Simulation summary

β-Ga2O3 (space group C2/m), Li on Ga's site next to S on O's site, charge 0, on the Ga site with 4 O at 1.84 to 1.87 Å and the O site with 3 Ga at 1.84 to 1.94 Å, atom: O with 1 S at 1.73 Å, 1 Li at 1.88 Å and 1 Ga at 1.91 Å, 1.3 Å from the defect by r2SCAN ΔSCF (remark: such values missed their lab check) -> ΔEB(O 1s) relative to the same site in the perfect lattice 0.60 eV, O 1s core-level binding energy shift relative to the average over O sites in the perfect crystal 0.72 eV, initial-state O 1s binding-energy shift with respect to the corresponding site in the pristine crystal 0.92 eV, final-state contribution to the O 1s core-level shift relative to the same site in the perfect crystal -0.32 eV
hydroxylated anatase TiO2(001), with 4.7 terminal OH per nm², O atom (in HO2; bonded to H and O, and to Ti of the surface; donating an H bond to O) of the adsorbed product of the step OH* + H2O2 → OOH* + H2O, coverage 0.78 per nm² by r2SCAN ΔSCF on r2SCAN+rVV10 geometries (remark: not checked against measurements; the real surface's full reconstruction is left out; the product may have lower forms; less sure, as electrons probably drifted into a level that the hole pulls down) -> O 1s binding energy shift relative to the O atom bonded to H and O in gas-phase H2O2 -1.68 eV, final-state (screening) part of the O 1s shift relative to O bonded to H and O in gaseous H2O2 -3.09 eV
amorphous ternary oxide containing gallium and zinc in a mole ratio of 5 to 1, O atom (neighbours Ga at 1.84 Å (which has 4 O), Ga at 1.86 Å (4 O), Zn at 1.99 Å (4 O)), undefected host, quenched structure no. 4 by LAK ΔSCF on r2SCAN geometries (remark: not checked against measurements; a learned potential made the glass) -> O 1s BE shift vs. mean O BE of the defect-free film 0.25 eV
a-ZrO2/a-Al2O3 stack, O atom (bonded to 3 Zr at 1.96 to 2.27 Å; 1.7 Å from the defect's centre; 0.5 Å into the amorphous ZrO2 from the interface) at an O vacancy (charge +2; 0.9 Å into the amorphous Al2O3 from the interface) in a stack by PBEsol ΔSCF on HSE06 geometries (remark: atoms' shifts narrowly missed their lab check; one small model of the interface; includes a wider rearrangement of the stack; atoms move off their sites) -> O 1s binding energy shift with respect to the same atom without the defect 0.84 eV, initial-state contribution to the O 1s core-level shift relative to the same atom without the defect 0.69 eV, contribution of final-state screening to the oxygen 1s XPS shift compared with the same atom without the defect 0.15 eV
a-InGaZnO (In:Ga:Zn = 3:1:1), O atom (of a hydroxyl; neighbours In at 2.20 Å (which has 5 O), In at 2.22 Å (5 O), In at 2.40 Å (6 O); H at 1.003 Å; 1.0 Å from the defect) at interstitial H (charge +1; as a hydroxyl; nearest metals In at 2.6 Å, Ga at 2.7 Å, In at 2.7 Å, In at 2.8 Å and In at 2.8 Å) by r2SCAN ΔSCF (remark: a learned potential made the glass; without the cell's charged background, about 0.2 eV higher per unit of positive charge) -> O 1s BE shift vs. mean O BE of the defect-free film 1.00 eV
a-HfO2/a-InGaZn4O7 stack, O atom (bonded to 1 Ga at 1.97 Å, 2 Zn at 1.98 to 2.06 Å and 1 In at 2.14 Å; 2.6 Å from the defect's centre; 3.5 Å into the amorphous InGaZn4O7 from the interface) at an O vacancy (charge 0; 2.7 Å into the amorphous InGaZn4O7 from the interface) in a stack by r2SCAN ΔSCF on HSE06 geometries (remark: atoms' shifts narrowly missed their lab check; one small model of the interface) -> O 1s binding energy shift with respect to the same atom without the defect -0.33 eV
amorphous ternary oxide containing indium and gallium in a mole ratio of 1 to 5, O atom (neighbours Ga at 1.87 Å (which has 4 O), Ga at 1.88 Å (5 O), Ga at 1.90 Å (3 O); 2.64 Å from the defect) at interstitial H (charge -1; as H on metal; nearest metals Ga at 1.5 Å, Ga at 3.0 Å, Ga at 3.0 Å, Ga at 3.2 Å and Ga at 3.3 Å) by LAK ΔSCF on r2SCAN geometries (remark: not checked against measurements; a learned potential made the glass; usually not the lowest form at this charge; without the cell's charged background, about 0.2 eV higher per unit of positive charge) -> O 1s BE shift vs. mean O BE of the defect-free film 0.08 eV
HfO2(001) (monoclinic, aminated, 3.8 bridging NH2 + 3.8 bridging OH per nm²), O atom (in C7H5CoO2; bonded to C, and to 2 Hf of the surface) of reacted CoCp(CO)2 (turned into C7H7CoNO2 (with NH2 from the slab, on Hf)), adsorbate coverage of 0.95 per nm² by PBEsol ΔSCF on r2SCAN+rVV10 geometries (remark: not checked against measurements; the surface is metastable, as it has a lower form; other products may be lower; less sure, as electrons probably drifted into a level that the hole pulls down) -> core-level O 1s binding-energy shift (relative to O bonded to C in gaseous CoCp(CO)2) -2.68 eV
a-Al2O3/a-InGaZn4O7 stack, O atom (bonded to 1 Ga at 1.82 Å, 1 Zn at 1.87 Å and 1 In at 2.11 Å; 3.9 Å from the defect's centre; 4.3 Å into the amorphous InGaZn4O7 from the interface) at C on O's site with added H (charge -1; 1.6 Å into the amorphous InGaZn4O7 from the interface) in a stack by PBEsol ΔSCF on HSE06 geometries (remark: atoms' shifts narrowly missed their lab check; one small model of the interface) -> O 1s core-electron binding energy shift (ΔCEBE), zeroed at the interior average of the amorphous InGaZn4O7 film without the defect -0.43 eV, initial-state component of the O 1s binding-energy shift, referenced to the average peak position inside the pristine a-InGaZn4O7 -0.78 eV, O 1s final-state shift, referenced to the mean peak position in the interior of the pristine amorphous InGaZn4O7 0.35 eV
hydroxyl-terminated hexagonal La2O3(0001) with a surface OH density of 10.0 nm⁻², surface O atom (bonded to O and 3 La; 2.7 Å below the adsorbate-free surface's top heavy atom) beside reacted ClF3 (split into ClF2 (on La) and F (on La)), adsorbate coverage of 0.83 per nm² by PBEsol ΔSCF on r2SCAN+rVV10 geometries (remark: its lab check passed, but had no case like this; one of several forms of this termination; the surface is metastable, as it has a lower form; the substrate's O line converged slowly; other products may be lower; a little less sure, as it converged slowly) -> ΔBE(O 1s) vs. the substrate peak 2.87 eV
amorphous ternary oxide containing indium and zinc in a mole ratio of 2 to 1, O atom (neighbours In at 2.09 Å (which has 5 O), In at 2.15 Å (6 O), In at 2.18 Å (5 O), In at 2.31 Å (6 O); 2.48 Å from the defect) at an O vacancy (charge +2; the missing O was bonded to 4 In; nearest metals In at 2.1 Å, In at 2.3 Å, In at 2.5 Å, In at 2.6 Å and In at 3.3 Å) by HSE06 ΔSCF on r2SCAN geometries (remark: not checked against measurements; a learned potential made the glass; without the cell's charged background, about 0.2 eV higher per unit of positive charge) -> O 1s BE shift vs. mean O BE of the defect-free film 0.15 eV
a-HfO2/a-InGa3Zn2O8 stack, O atom (bonded to 1 H at 0.96 Å, 1 Ga at 1.85 Å and 1 In at 2.34 Å; bonded to the added H; 3.4 Å into the amorphous InGa3Zn2O8 from the interface) at C on O's site with added H (charge +7; 2.9 Å into the amorphous InGa3Zn2O8 from the interface) in a stack by r2SCAN ΔSCF on HSE06 geometries (remark: atoms' shifts narrowly missed their lab check; one small model of the interface; includes a wider rearrangement of the stack; an unsure alignment; atoms move off their sites) -> O 1s core-electron binding energy shift (ΔCEBE), zeroed at the interior average of the amorphous InGa3Zn2O8 film without the defect 2.67 eV